Calculated properties

| Crystal | Symmetry | Case | Functional | Remark | a_iso(⁶⁷Zn) [MHz] | Axial component (A∥ − A_iso)/2 of the ⁶⁷Zn hyperfine tensor [MHz] |
|---|---|---|---|---|---|---|
| wurtzite zinc oxide | - | v(Zn), charge 0, spin 1, about Cs symmetry, nucleus: Zn with 4 O at 1.94 to 2.00 Å, 2.0 Å from the atom with the most spin, mean of 2 alike, the higher in isotropic coupling's size of 2 such | DD-PBE0 on HSE06 geometries | the isotropic part lacks core polarization | -9.85 | -0.99 |
| InGaZnO4 (IGZO) | P2/m | Sn(Ga)-v(Ga) associate, Ga and Zn ordered in rows, charge -1, spin 1/2, about C1 symmetry, nucleus: Zn with 4 O at 1.91 to 1.98 Å, 2.3 Å from the atom with the most spin | hybrid DFT (HSE06) | this charge is never the stable one; the isotropic part lacks core polarization | -25.5 | 3.12 |